First-principles data

At the r2SCAN+rVV10 level, a (101)-oriented Ga₃V surface (I4/mmm, no. 139) shows a surface energy of 1.6 J/m2.
According to r2SCAN, a (101̄7)-oriented Bi₄Sr₉Ba₃Br₁₂ surface (R3̄m, no. 166) (remark: perhaps lowered by a distortion) has a surface energy of 0.4 J/m2.